First-principles data

formation of Si(NH₂)₃(OP(O)(OH)₂) and BH₂(NH₂) from Si(NH₂)₃(NHBH₂) and H₃PO₄ in water, undissociated solutes at 1 mol L⁻¹ in pure water, no explicit solvent molecules by DLPNO-CCSD(T)/CBS//B3LYP-D4 plus ωB97M-V/SMD solvation (remark: checked against only a few measurements) => free-energy change ΔG from reactants to products at 25 °C -90.2 kJ/mol
clean cobalt (0001) surface, reaction Hf(NMe2)4 → Hf(NMe2)3* + NMe2* (Hf(NMe2)4 = tetrakis(dimethylamido)hafnium) at a full inhibitor layer of 3-hexyne (bound by hexyne → C6H9* + ½ H2; 3.4 per nm²), less one molecule per cell,, surface cell area 1.47 nm², p = 10 Pa by transition-state theory on rev-vdW-DF2//r2SCAN+rVV10 (remark: not checked against measurements; from a constrained structure, not a true saddle; with estimated vibrations) => log10 of the rate constant from the adsorbed state in s⁻¹ at 250 °C -11.5